Simulation summary

Calculations on an O atom (bonded to 3 In and 1 Ga; 2.72 Å from the defect) at an O vacancy holding one H (charge -1; as H on metal; the missing O was bonded to 1 In, 1 Ga and 1 Zn; nearest metals Ga at 1.8 Å, Zn at 2.1 Å, In at 2.3 Å, Zn at 2.9 Å and Zn at 3.2 Å) in low-density non-crystalline InGaZnO4 (mass density 5.24 g/cm³) with r²SCAN (remark: such values missed their lab check; a learned potential made the glass; it may ionize in a larger cell; metals trap two of the electrons, and in HSE06 such forms are almost never as stable as charge +1) yield a ¹⁷O quadrupole coupling C_Q (eQV_zz/h) of 3.73 MHz and an asymmetry parameter of the nuclear quadrupole interaction of 0.77.